Crystal; System; Method; Remark; Result
Ru(0001), with a quarter layer of O in hcp hollows (2×2); "surface Ru atom (bonded to H and 9 Ru; 1.2 Å below the adsorbate-free surface's top heavy atom) beside intact adsorbed trimethyl(pyrrolidino)silane, coverage 0.99 per nm²"; PBEsol ΔSCF on r2SCAN+rVV10 geometries; its lab check passed, but had no case like this; "core-level Ru 3d5/2 binding energy (from the Fermi level, calibrated to one measured line) 279.60 eV; core-level Ru 3d5/2 binding-energy shift (relative to the substrate's own line) -0.39 eV"
clean RuAl(110); "surface Ru atom (bonded to H, 6 Al and 4 Ru, and to P of the adsorbate; 0.1 Å above the adsorbate-free surface's top heavy atom; one of 2 alike) beside reacted PH3 (split into HP (on Ru) and 2 × H (on Ru)), surface coverage 1.00 nm⁻²"; r2SCAN ΔSCF on r2SCAN+rVV10 geometries; "its lab check passed, but had no case like this; its calibration, in a metal, may not carry over; other products may be lower"; core-level Ru 3d5/2 binding energy (from the Fermi level, calibrated to one measured line) 279.22 eV
bare TiN(100); Ru atom (bonded to 7 C) of intact adsorbed tricarbonyl(1,3-cyclohexadiene)ruthenium, coverage 0.86 per nm²; r2SCAN ΔSCF on r2SCAN+rVV10 geometries; "its lab check passed, but had no case like this; its calibration, in a metal, may not carry over; less sure for a transition metal in a compound"; core-level Ru 3d5/2 binding energy (from the Fermi level, calibrated to one measured line) 281.89 eV
bare Pt(111); "Ru atom (in C5H5Ru; bonded to 5 C, and to 4 Pt of the surface) of the adsorbed product of the step RuCp2 → Ru(C5H5)* + C5H5*, coverage 0.94 per nm²"; r2SCAN ΔSCF on r2SCAN+rVV10 geometries; "its lab check passed, but had no case like this; the program warned about the relaxation's electronic state; its calibration, in a metal, may not carry over; the product may have lower forms; less sure for a transition metal in a compound"; core-level Ru 3d5/2 binding energy (from the Fermi level, calibrated to one measured line) 279.68 eV